| Compound | System | Functional | Remark | Result |
|---|---|---|---|---|
| B-segregated Mo(001)/TiN(001) coincidence interface | one solute atom per 0.79 nm², matched at 8:9 surface cells, rotated by 45°, TiN strained by -0.7% and -0.7% | RPBE | the same calculation in r2SCAN missed its lab check; an idealized interface, with no sites tried inside the TiN | solute-induced change in the work of separation per solute atom in the Rice-Wang model, solute on the Mo side after fracture (negative = embrittling) -0.38 eV |
| gaseous MnBr(CO) | name: bromo(carbonyl)manganese | ωB97M-V without VV10//ωB97X-D3(BJ) | - | μ 2.35 D |
| hydroxylated monoclinic HfO2(-111), with 2.3 terminal OH and 2.3 bridging OH per nm² | C atom (bonded to 3 H and S) of intact adsorbed MeSO3H, coverage 0.76 per nm² | PBEsol ΔSCF on r²SCAN+rVV10 geometries | its lab check passed, but had no case like this; at best metastable, as a reacted form is lower | C 1s core-electron binding energy (CEBE) from the adsorbate-free substrate's vacuum level on a scale anchored to one measured line 292.12 eV |
| bond-breaking step that turns adsorbed CH3CH(CH2)NC(CH3)N into adsorbed CH3C(N)NCH(CH2)CH2 plus hydrogen adatom on Al/Co-terminated CoAl(110) | - | r²SCAN+rVV10//rev-vdW-DF2 | not checked against measurements; the slab's lower magnetic state isn't used | reaction energy with each species adsorbed separately -0.13 eV |
| Ga2O3 in the amorphous phase | Ga atom (bonded to 4 O; to 5 O without the defect; 1.93 Å from the defect) at an O vacancy (charge 0; the missing O was bonded to 3 Ga; nearest metals Ga at 1.3 Å, Ga at 1.8 Å, Ga at 1.9 Å, Ga at 3.2 Å and Ga at 3.4 Å) | LAK on r²SCAN geometries | such values missed their lab check; a learned potential made the glass; includes a lasting rearrangement of the glass | ⁷¹Ga quadrupolar coupling constant C_Q 40.2 MHz |
| HCl/hydroxylated In2O3(111) (bixbyite, 1.1 HCl per nm² adsorbed on a surface with 3.4 bridging OH per nm²) | reaction HCl(g) → HCl(surface, split or whole), 1.78 nm² cell | r²SCAN+rVV10 | not checked against measurements; a rebuilt layer, which a real surface needn't reach | mean reaction energy between zero coverage and this coverage -2.16 eV; mean energy of reaction for raising the coverage from 0.6 per nm² to this value -2.15 eV |
| amorphous In-Zn oxide (In:Zn = 1:1) | Zn atom (neighbours O at 1.85, 1.89 and 1.94 Å; nearest metal Zn at 2.93 Å; 2.16 Å from the defect) at an O vacancy (charge +2; the missing O was bonded to 1 In and 3 Zn; nearest metals Zn at 2.0 Å, Zn at 2.2 Å, Zn at 2.5 Å, In at 2.6 Å and Zn at 3.4 Å) | LAK ΔSCF on r²SCAN geometries | not checked against measurements; a learned potential made the glass; without the cell's charged background, about 0.2 eV higher per unit of positive charge | Zn 2p BE shift vs. mean Zn BE of the defect-free film 0.91 eV |
| the aqueous cleavage of the Si-O bond of Si(CH3)(OH)2-OSi(OH)3 (a cluster model of a low-k organosilicate) by acid hydrolysis with H3O⁺ | 3 further explicit waters, etchant at 1 mol/L, an alternative to the lowest path found, direct path with no adduct | ωB97M-V/SMD//B3LYP-D4 | this method missed its lab check; probably too high, as the hydronium must stay beside the bond | ΔG‡(25 °C, largest rise from reactants or any earlier minimum) 98.3 kJ mol⁻¹ |
| dissociative attachment process e + CCl2Br → Cl + CClBr⁻ in the gas phase | - | CCSD(T)//ωB97X-D3(BJ) | not checked against measurements | thermodynamic threshold energy at 0 K 1.05 eV |
| free-standing (001) slab of polar orthorhombic (Pca21) ZrO2 with 6 cation layers | polar axis c, with 1 HF taken up on each face per 27 Å² cell, faces named by its polarization as cut | r²SCAN+rVV10 | not checked against measurements; the film left that phase as it relaxed, and what it became depends on the search | surface excess stress per side of the slab, parallel to the 5.06 Å cell axis (negative if compressive) -2.87 N/m; half the slab's total excess 2D stress perpendicular to the 5.06 Å lattice vector (tensile positive) 4.28 N/m; absolute excess shear stress per surface along the 5.06 Å lattice vector 1.43 N/m |
| amorphous In-Zn-O with In:Zn = 1:3 | In atom (neighbours O at 2.03, 2.10, 2.14, 2.19 and 2.24 Å; nearest metal Zn at 2.90 Å), defect-free, quenched sample 3 | r²SCAN ΔSCF | not checked against measurements; a learned potential made the glass | In 3d BE shift vs. mean In BE of the defect-free film 0.01 eV |
| aqueous conversion of [Cu(C2H8N2)(H2O)]⁺ (T-shaped, singlet, ligand bound by 2 amine N) to [Cu(C2H8N2)(H2O)2]⁺ (tetrahedral, singlet, ligand bound by 2 amine N) | balanced by liquid water; ligand, in any protonation state: ethylenediamine | ωB97M-V/SMD//B3LYP-D4 with 12 explicit outer waters and a learned potential's vibrations | not checked against measurements; unsure by about 10 kJ/mol | standard-state Gibbs free energy change (25 °C) 2.0 kJ mol⁻¹ |